At the transition-state theory on r2SCAN+rVV10 (no better than guessing on published processes) level, the initial uptake of Mo(CO)6 after the inhibitor 1-octanethiol (100 Pa; a full layer wherever it stays) on clean molybdenum (110) versus OH-terminated amorphous SiO2 (4.1 OH/nm²) (precursor pressure of 10 Pa) (remark: this method missed its lab check on sticking probabilities; first steps on ideal surfaces, not a film's selectivity; one patch of a glass that a learned potential made; the slab has a lower form; this approach missed its lab check on selectivity; uptake on Mo(110) is rough) shows a log10 of the uptake rate on Mo(110) over that on SiO2 (150 °C) of -31.0, a log10 of the uptake rate on Mo(110) over that on SiO2 (250 °C) of -25.7 and a log10 of the uptake rate on Mo(110) over that on SiO2 (350 °C) of -22.1.